Simulation summary

When cubic copper(311) (Fm3̄m, No. 225) (surface relaxed with 1×1 periodicity, 16.2 Å slab terminated at a 1.08 Å interplanar gap, Cu lying 0.93 Å inward of the highest surface atom) is calculated with DFT-r2SCAN, the vertical shift from the bulk lattice site (positive towards the vacuum) is 0.03 angstrom, the lateral atomic relaxation from the bulk-truncated position is 0.00 angstrom, the Bader charge is 0.00 e and the nearest-neighbor Cu-Cu distance is 2.468 angstrom. We ran DFT-PBEsol on the step along [011] on the Al-terminated (100) surface of cubic ruthenium aluminide (Pm3̄m, No. 221) (unreconstructed, one layer high, from the vicinal (3 -1 1) surface with terraces 6.3 Å wide, second lowest-energy edge termination in PBEsol at midway chemical potentials, whose least coordinated atom is Al with 4 neighbours, with 1 more Al atom per period than the crystal and its terraces would have, for the Al atom with 9 neighbours within 3.09 Å) and found that its outward displacement from the bulk position normal to the vicinal surface is -0.13 angstrom and its average bond length change relative to bulk is -1.2 %.